DFT results

DD-PBE0 on HSE06 geometries run on HZO (HfZrO4) (space group No. 7), La_Hf-Y_Hf pair, polar orthorhombic phase, Hf and Zr in alternate (001) planes, charge -1, spin 1/2, about C1 symmetry, nucleus: Hf with 7 O at 2.05 to 2.19 Å, 3.12 Å from the atom with the most spin (remark: this charge is never the stable one) finished: local spin population from Voronoi analysis = -0.006 electrons
DD-PBE0 on HSE06 geometries run on zircon-type hafnium orthosilicate, Al_Si-Al_Si pair, charge -1, spin 1/2, about Cs symmetry, nucleus: Si with 4 O at 1.62 to 1.63 Å, 3.95 Å from the atom with the most spin (remark: this charge is never the stable one) finished: local spin population from Voronoi analysis = 0.000 electrons
DFT-HSE06 run on m-hafnium dioxide, S_O-W_Hf pair, charge 0, spin 1, on the O site with 3 Hf at a mean 2.08 Å, about C1 symmetry, nucleus: Hf with 7 O at 2.04 to 2.23 Å, 3.49 Å from the atom with the most spin finished: local spin population from Voronoi analysis = 0.003 electrons, integrated d spin density inside the atomic PAW sphere = 0.002 electrons
PBEsol on HSE06 geometries run on sinoite (disilicon dinitride oxide), point defect Ni_Si, charge +1, spin 5/2, about C1 symmetry, nucleus: Si with 1 O at 1.61 Å and 3 N at 1.71 to 1.74 Å, 3.09 Å from the atom with the most spin, mean of 2 alike finished: local spin population from Voronoi analysis = 0.011 electrons
DFT-HSE06 run on rutile SnO2 (space group P42/mnm), Ru on Sn's site, charge +1, spin 3/2, about D2h symmetry, nucleus: Sn with 6 O at 2.04 to 2.12 Å, 3.2 Å from the atom with the most spin, mean of 2 alike finished: local spin population from Voronoi analysis = 0.011 electrons, spin-up minus spin-down s occupation in the atom's PAW sphere = 0.009 electrons, site-projected net spin of p character (PAW sphere) = 0.007 electrons, integrated d spin density inside the atomic PAW sphere = 0.003 electrons, f-electron spin density integrated over the atomic PAW sphere = 0.001 electrons
r2SCAN on HSE06 geometries run on tetragonal strontium titanium oxide, point defect Co_Ti, charge -2, spin 3/2, about Ci symmetry, nucleus: Ti with 6 O at 1.81 to 2.05 Å, 3.86 Å from the atom with the most spin, mean of 4 alike (remark: some of the distortion may be the host's own) finished: local spin population from Voronoi analysis = 0.006 electrons
PBEsol on HSE06 geometries run on wurtzite gallium(III) nitride (space group No. 186), Fe_Ga-O_N pair, charge 0, spin 2, about Cs symmetry, nucleus: Fe with 3 N at 1.98 to 2.07 Å and 1 O at 2.20 Å, part of the defect and with the most spin finished: local spin population from Voronoi analysis = 3.442 electrons
DFT-HSE06 run on monoclinic ZrO2 (space group P21/c), Cl on O's site next to interstitial O, charge -2, spin 1/2, on the O site with 3 Zr at a mean 2.09 Å, about C1 symmetry, nucleus: Zr with 6 O at 2.11 to 2.28 Å and 1 Cl at 2.48 Å, with the most spin finished: local spin population from Voronoi analysis = 0.426 electrons, spin-up minus spin-down s occupation in the atom's PAW sphere = 0.034 electrons, site-projected net spin of p character (PAW sphere) = -0.001 electrons, integrated d spin density inside the atomic PAW sphere = 0.317 electrons, f-electron spin density integrated over the atomic PAW sphere = 0.001 electrons
PBEsol on HSE06 geometries run on diamond cubic silicon (space group No. 227), Te_Si-Te_Si pair, charge +1, spin 1/2, about C3v symmetry, nucleus: Si with 4 Si at 2.34 to 2.36 Å, 5.75 Å from the atom with the most spin, mean of 3 alike (remark: probably depends on the cell's size) finished: local spin population from Voronoi analysis = 0.005 electrons
r2SCAN on HSE06 geometries run on 4H-silicon carbide, P_Si-F_i pair, 4H polytype, charge +1, spin 1/2, on the quasi-cubic site of Si, about C1 symmetry, nucleus: F with 1 Si at 1.64 Å, part of the defect, 2.02 Å from the atom with the most spin (remark: this charge is never the stable one) finished: local spin population from Voronoi analysis = 0.087 electrons
r2SCAN on HSE06 geometries run on rutile titania, point defect Co_Ti, charge -2, spin 3/2, about D2h symmetry, nucleus: Co with 6 O at 2.05 to 2.08 Å, part of the defect and with the most spin finished: local spin population from Voronoi analysis = 2.639 electrons
r2SCAN on HSE06 geometries run on C-type yttrium(III) oxide, N_O-N_O pair, charge +1, spin 1/2, about C2 symmetry, nucleus: Y with 4 O at 2.25 Å and 2 N at 2.27 Å, 2.27 Å from the atom with the most spin finished: local spin population from Voronoi analysis = -0.004 electrons
DD-PBE0 on HSE06 geometries run on α-germanium, vanadium interstitial, at the measured lattice, charge +2, spin 3/2, about Td symmetry, nucleus: Ge with 4 Ge at 2.45 to 2.52 Å and 1 V at 2.86 Å, 2.86 Å from the atom with the most spin, mean of 6 alike finished: local spin population from Voronoi analysis = 0.054 electrons
DD-PBE0 on HSE06 geometries run on zincblende SiGe, point defect Ag_Si, an ordered alloy, charge 0, spin 1/2, about Cs symmetry, nucleus: Si with 4 Ge at 2.38 to 2.40 Å, 4.67 Å from the atom with the most spin, mean of 2 alike (remark: not the lowest state that a search found; not HSE06's ground state; may be spin-contaminated; sensitive to the k-mesh) finished: local spin population from Voronoi analysis = 0.031 electrons
DFT-HSE06 run on A-type lanthanum(III) oxide, Y_La-O_i pair, charge -1, spin 1/2, about Cs symmetry, nucleus: La with 7 O at 2.38 to 2.84 Å, 3.55 Å from the atom with the most spin, mean of 2 alike (remark: this charge is never the stable one) finished: local spin population from Voronoi analysis = -0.003 electrons, integrated d spin density inside the atomic PAW sphere = -0.002 electrons, f-electron spin density integrated over the atomic PAW sphere = -0.001 electrons
PBEsol on HSE06 geometries run on alpha-Al2O3 (space group R-3c), Ru on Al's site, charge 0, spin 1/2, about C3 symmetry, nucleus: Ru with 6 O at 2.00 to 2.03 Å, part of the defect and with the most spin finished: local spin population from Voronoi analysis = 0.772 electrons
r2SCAN on HSE06 geometries run on C (space group Fd-3m), Li on C's site, charge +1, spin 1, about C3v symmetry, nucleus: C with 4 C at 1.53 to 1.55 Å, 2.33 Å from the atom with the most spin, mean of 6 alike (remark: may be spin-contaminated) finished: local spin population from Voronoi analysis = 0.044 electrons
PBEsol on HSE06 geometries run on zincblende gallium(III) phosphide (space group No. 216), point defect P_Ga, charge -1, spin 1/2, about C3v symmetry, nucleus: Ga with 4 P at 2.35 to 2.37 Å, 3.11 Å from the atom with the most spin, mean of 3 alike finished: local spin population from Voronoi analysis = 0.009 electrons
DD-PBE0 on HSE06 geometries run on c-indium sesquioxide, W_In-Vac_In pair, charge +1, spin 1/2, on the In site with 6 O at a mean 2.18 Å and the In site with 6 O at a mean 2.19 Å, about C1 symmetry, nucleus: In with 6 O at 2.10 to 2.27 Å, 2.22 Å from the atom with the most spin (remark: this charge is never the stable one) finished: local spin population from Voronoi analysis = -0.006 electrons
DFT-HSE06 run on wurtzite aluminum nitride, point defect Hf_Al, charge 0, spin 1/2, about Cs symmetry, nucleus: Hf with 5 N at 2.02 to 2.94 Å, part of the defect and with the most spin finished: local spin population from Voronoi analysis = 0.330 electrons, spin-up minus spin-down s occupation in the atom's PAW sphere = 0.004 electrons, site-projected net spin of p character (PAW sphere) = 0.014 electrons, integrated d spin density inside the atomic PAW sphere = 0.193 electrons
DD-PBE0 on HSE06 geometries run on β-silicon nitride (space group No. 176), point defect Tc_Si, charge -2, spin 1/2, about C1 symmetry, nucleus: Si with 4 N at 1.64 to 1.77 Å, 2.94 Å from the atom with the most spin finished: local spin population from Voronoi analysis = 0.005 electrons
DD-PBE0 on HSE06 geometries run on zincblende gallium(III) arsenide (space group No. 216), Te_As-Vac_Ga pair, charge -1, spin 1/2, about Cs symmetry, nucleus: Ga with 4 As at 2.44 to 2.49 Å, 5.95 Å from the atom with the most spin, mean of 2 alike (remark: sensitive to the k-mesh) finished: local spin population from Voronoi analysis = 0.018 electrons
DFT-HSE06 run on α-quartz SiO2 (space group P3221), Ga on Si's site next to interstitial Cu, charge +1, spin 1/2, about C1 symmetry, nucleus: Cu with 4 O at 1.85 to 2.37 Å, part of the defect and with the most spin finished: local spin population from Voronoi analysis = 0.769 electrons, spin-up minus spin-down s occupation in the atom's PAW sphere = 0.015 electrons, site-projected net spin of p character (PAW sphere) = 0.003 electrons, integrated d spin density inside the atomic PAW sphere = 0.748 electrons